r²SCAN+rVV10//rev-vdW-DF2 run on the reaction Al(CH3)2* + RuCl4* → Al(CH3)2Cl* + RuCl3* on Ru(0001) (remark: the same calculation in rev-vdW-DF2 missed its lab check; only an estimate, as no saddle converged) finished: Ea relative to separately adsorbed reactants = 0.50 eV
rev-vdW-DF2 run on Sb in place of one Si atom in the top plane of the Si-terminated MnP-type RhSi(011) surface, unit cell with b < a < c finished: vertical position of Sb above the clean surface's outermost atoms = 0.72 Å, off-centre displacement of the antimony atom = 0.73 Å, Sb–Rh nearest-neighbour distance = 2.69 Å, Sb–Si nearest-neighbour distance = 2.85 Å, q_Bader(Sb) = 0.35 e, maximum host-atom displacement = 0.15 Å
r²SCAN ΔSCF run on amorphous In-Ga-O with In:Ga = 1:5, Ga atom (neighbours O at 1.95, 1.96, 1.98 and 1.99 Å; H at 1.72 Å; nearest metal Ga at 3.00 Å; 1.72 Å from the defect) at an O vacancy holding one H (charge +1; as H on metal; the missing O was bonded to 3 Ga; nearest metals Ga at 1.9 Å, Ga at 2.1 Å, Ga at 2.3 Å, In at 3.0 Å and Ga at 3.4 Å) (remark: not checked against measurements; a learned potential made the glass; without the cell's charged background, about 0.2 eV higher per unit of positive charge) finished: Ga 2p BE shift vs. mean Ga BE of the defect-free film = 0.48 eV
r²SCAN+rVV10 run on otherwise H-covered Ge(001)-2×1, with its top layer of Si, band of the Si-H stretch of SiH2 bonded to two Ge (the lower in wavenumber of 2 such; one mode per cell) at the reacting site before the step Cl* + H* → HCl(g) (with both atoms from the first of two neighbouring top atoms that aren't dimerised (SiH-Cl and SiH-H); each site atom also has an outer H), simulation cell of 2.6 nm² finished: band position (harmonic approximation) = 2156 cm^-1, 0→1 transition wavenumber (Morse oscillator estimate) = 2076 cm^-1, harmonic band position after H → D exchange = 1547 cm^-1
ωB97M-V//ωB97X-D3(BJ) run on gaseous MoCl2(NH2), name: amidodichloromolybdenum finished: spin multiplicity of the lowest electronic state = 4
ωB97M-V//ωB97X-D3(BJ) run on gas-phase dissociation Mo(tBu)F5 → MoF5 + tBu (remark: not checked against measurements) finished: bond dissociation energy at 0 K = 0.88 eV
DFT-HSE06 run on monoclinic As₂Se₃ (space group P2₁/c), Sn_Se, 4e Wyckoff site, 2 As neighbours, mean distance 2.41 Å (remark: a charge may not be stable; a further charge may be stable) finished: lowest value of q among the stable charge states = -2 e
rev-vdW-DF2 on r²SCAN+rVV10 geometries run on organosilicate glass (SiCOH) with one methyl group to each Si (modelled as Si22C22O33H66), reaction Si-O + H2O → Si-OH + H-O of one molecule with one Si-O bond, mean over 3 typical bonds (remark: the same calculation in r2SCAN+rVV10 missed its lab check on reaction energies; the glass is a bond-switching model) finished: energy change on reaction, starting from the free gas and the gas-free glass (negative when favoured) = 0.07 eV
B3LYP-D4/C-PCM run on second transition state in the aqueous cleavage of the Ge-Ge bond of GeH(GeH3)(OH)-GeH3 (a cluster model of germanium) by water, 3 further explicit waters, in pure water, direct path with no adduct; at this point: H transfer finished: interatomic distance r(Ge-Ge) for the bond to the departing group = 4.167 Å, modulus of the imaginary frequency ωi = 627 cm^-1
transition-state theory on r²SCAN+rVV10 run on hydroxylated m-ZrO₂(-111), bridging OH coverage 4.5 nm⁻², reaction O-H* + MoO2Cl2 → O-MoO2Cl* + HCl at a full inhibitor layer of bis(dimethylamino)dimethylsilane (bound by SiMe2(NMe2)2 + H* → SiC4H12N* + C2H7N; 2.3 per nm²), less one molecule per cell,, A = 1.33 nm², P = 10 Pa (remark: not checked against measurements; with estimated vibrations) finished: Arrhenius desorption energy E_des of the gaseous product, T = 400 °C = 0.36 eV, log10 of the frequency factor for desorption of the gaseous product in s⁻¹ at 400 °C = 15.2, common logarithm of k_des in s⁻¹ for the volatile product at 400 °C = 12.5
DFT-r2SCAN run on titanium silicide TiSi₂ (space group Fddd), Zn_Ti, a < b < c axis setting finished: point-defect relaxation volume from a 192-site supercell calculation = 1.9 Å³, shortest defect–Si distance = 2.60 Å, net atomic charge of the Zn defect atom from Bader analysis = 0.28 e
DD-PBE0 on HSE06 geometries run on α-quartz SiO2 (space group P3221), Cr on Si's site, charge +1, spin 1/2, about C2 symmetry, nucleus: O with 1 Cr at 1.68 Å and 1 Si at 1.69 Å, 1.68 Å from the atom with the most spin, mean of 2 alike finished: ¹⁷O A_iso = 2.69 MHz, ¹⁷O anisotropic hfi parameter (A∥ − a)/2 = -11.2 MHz, CQ(¹⁷O) = -4.33 MHz, local spin population from Voronoi analysis = -0.014 electrons